First-principles data

IrSn [P-3m1], Ta substituting for Sn, 1 in 18 by PET-OMAD-S (machine-learned potential) → substitution energy -0.09 eV
Al1 As4 In5 Sb2 [P1, No. 1], selenium on the antimony site (next to 1 Al and 3 In), substituted fraction x = 1/4 by PET-OMat-S (machine-learned potential) → substitution energy -0.85 eV
Ba1 Pd1 Sr2 [Cmcm, No. 63], sodium on the strontium site, substituted fraction x = 1/12 by PBEsol → substitution energy 0.34 eV
2H-WS2 [P63/mmc], Te substituting for W, 1 in 8 by SCAN+rVV10 (remark: doubtful: it includes the strain energy of another functional's geometry) → substitution energy 6.17 eV
SrGeO3 [Pm-3m], Zr substituting for Sr, 1 in 8 by r²SCAN+SOC (remark: doubtful: it includes the strain energy of another functional's geometry) → substitution energy 2.02 eV
In1 Pd2 Sb1 [P-6m2, No. 187], silicon on the antimony site, substituted fraction x = 1/8 by TPSS (remark: doubtful: it includes the strain energy of another functional's geometry) → substitution energy 0.39 eV
Co1 Ge2 Pd1 Ti2 [Amm2, No. 38], copper on the cobalt site (next to 4 Ge, 2 Pd and 6 Ti), substituted fraction x = 1/6 by PBEsol → substitution energy 0.25 eV
Ag1 Ga1 Te2 [I-42d, No. 122], mercury on the gallium site, substituted fraction x = 1/8 by rVV10 (remark: doubtful: it includes the strain energy of another functional's geometry) → substitution energy 1.04 eV
brownmillerite Ca2Al2O5, sodium on the calcium site, substituted fraction x = 1/8 by r2SCAN → substitution energy 4.62 eV
S5 Se3 Zn8 [Pmm2, No. 25], arsenic on the selenium site (site 2 of 2), substituted fraction x = 1/6 by PBEsol → substitution energy 1.96 eV
B1 Ga1 N1 P1, indium on the gallium site in a sheet, substituted fraction x = 1/8 by optPBE-vdW (remark: doubtful: it includes the strain energy of another functional's geometry) → substitution energy 0.96 eV
InGaPSb [Cm], Pb substituting for In (next to 1 P and 3 Sb), 1 in 9 by SCAN+rVV10 (remark: doubtful: it includes the strain energy of another functional's geometry) → substitution energy 1.23 eV